formula & case & theory & remark & result \\
\hline
amorphous SiO$_{2}$ surface bearing 4.1 OH groups per nm² & reaction SiMe(NMe2)3 → SiC7H21N3(H)* (in which the surface's O-H bond parts, with what it took from the surface in brackets; SiMe(NMe2)3 = tris(dimethylamino)(methyl)silane), surface cell area 1.45 nm² & HSE06-D3(BJ)//r2SCAN+rVV10 & r2SCAN+rVV10 missed its lab check on barriers; one patch of a glass that a learned potential made; the adsorbed and transition states count from slightly different forms of the surface; the reference surface relaxed to a lower form; the slab has a lower form & activation energy from the adsorbed state 0.26 eV \\
Si(100)-(2×1) with a monolayer of hydrogen (one H on every dimerized Si) & reaction Si-H* + SiHCl3 → Si-Cl* + SiH2Cl2 (ligand's swap with surface hydrogen), cell area 1.18 nm² & HSE06-D3(BJ)//r2SCAN+rVV10 with a CCSD(T) cluster correction & not checked against measurements & energy barrier relative to the adsorbed reactants 1.84 eV; E$_{TS}$ relative to the separated reactants 1.42 eV; back-reaction barrier from the surface-bound products 1.75 eV; overall barrier E$_{b}$ (biggest climb from any state to a downstream state, up to and including desorption) 1.84 eV \\
hydrogen-passivated silicon (001) surface with 2×1 periodicity & reaction SiCl2(g) + H* → SiHCl2* (insertion in a surface bond) at a surface Ge atom next to Ge, 2.36 nm² supercell & ωB97M-V//r2SCAN+rVV10 & not checked against measurements & activation barrier relative to the adsorbed state 0.78 eV; transition state energy with respect to the isolated reactants 0.29 eV; reverse barrier 2.27 eV; ΔE‡_overall, largest rise from any state to a subsequent one 0.78 eV \\
β-Si$_{3}$N$_{4}$(0001) slab carrying 6.0 OH and 6.0 NH surface groups per nm² & reaction AcOH → OAc* + H* (by O-H scission, opening one of the surface's Si-N bonds; AcOH = acetic acid), surface cell area 1.50 nm² & ωB97M-V//r2SCAN+rVV10 & r2SCAN+rVV10 missed its lab check on barriers; a higher saddle may lie on the way; a lower path may exist; the slab has a lower form & activation energy from the adsorbed state 1.87 eV; TS energy relative to separated reactants 1.06 eV \\